Computed values

- β-Si3N4(0001) with 6.0 NH2 and 6.0 NH per nm², reaction N-H* + AlH3(NEtMe2) → N-AlH2(NEtMe2)* + H2 (first ligand exchange), 1.50 nm² cell: RPBE//r²SCAN+rVV10 (remark: not checked against measurements; includes a rearrangement after desorption) energy cost of releasing the product molecule from the surface into the gas phase -0.44 eV
- NH2/H-terminated AlN(10-10), with one NH2 per surface Al and one H per surface N, reaction N-H* + AlHMe2 → N-AlMe2* + H2 (first ligand exchange), 0.93 nm² slab cell: RPBE//r²SCAN+rVV10 (remark: not checked against measurements; includes a rearrangement after desorption) E_des (product) -1.17 eV
- bare GaN(10-10), etch step *NH2 + *NH → *N + NH3(g) (NH3 forming from NH2 and a neighbouring NH; once the site has reacted with 3 HBr), 0.99 nm² cell: RPBE//r²SCAN+rVV10 (remark: not checked against measurements; a better way to the gas may need less; includes a rearrangement after desorption) energy required to desorb the volatile reaction product 0.38 eV
- α-cristobalite SiO2(101) surface with 4.9 single silanol groups/nm², reaction O-AlEt2* + H2 → O-AlHEt* + C2H6 (co-reactant's ligand exchange; following O-H* + AlEt3 → O-AlEt2* + C2H6; the grafted Al is bonded to one O and one OH of the surface), periodic cell with a 1.63 nm² cross section: HSE06-D3(BJ)//r²SCAN+rVV10 (remark: not checked against measurements; includes a rearrangement after desorption) energy cost of releasing the product molecule from the surface into the gas phase -0.31 eV
- (001)-(2×1) surface of Si, clean away from the reaction site, reaction CH3* + H* → CH4(g) (recombinative desorption) at facing atoms of two dimer rows (Ge-CH3 and Ge-H), 2.36 nm² slab cell: HSE06-D3(BJ)//r²SCAN+rVV10 (remark: not checked against measurements; a bare dimer is flat rather than buckled in some state; a state with two lone dangling bonds may have a lower, spin-polarized form; includes a rearrangement after desorption; its electronic state is in doubt) E_des (product) -0.42 eV